Computed values

interstitial O near the interface of SiO2 on Si0.75Ge0.25(001) strained to Si, 1.7 Å into the Si0.75Ge0.25 from interface 1, bonded to 3 Si at charge +2, bonded to 2 Si at charge 0 by HSE (remark: one site in one model; its rebonding leaves an atom further out short of a bond) -> net spin moment (charge state +1) 1 μB, length of the O atom's shortest bond, to Si (charge state +1) 1.755 Å, intrinsic atomic orbital (IAO) charge of the O atom (charge state +1) -0.82 e, largest Hirshfeld spin of one atom, on Ge (charge state +1) 0.40 μB
H interstitial near the nitrided SiO2–4H-SiC(11-20) interface, 0.2 Å into the 4H-SiC from interface 1, bonded to 1 N at charge +1, bonded to 1 Si at charge -1 by HSE (remark: one site in one model) -> net spin moment (charge state -1) 0.00 μB, length of the H atom's shortest bond, to Si (charge state -1) 1.666 Å, intrinsic atomic orbital (IAO) charge of the H atom (charge state -1) -0.28 e
an O vacancy with added N near the interface of amorphous HfO2 on amorphous SiO2 (model 2), 0.3 Å into the amorphous HfO2 from interface 1 by HSE (remark: one site in one model) -> net spin moment (charge state +3) 0.00 μB, length of the N atom's shortest bond, to O (charge state +3) 1.416 Å, intrinsic atomic orbital (IAO) charge of the N atom (charge state +3) -0.17 e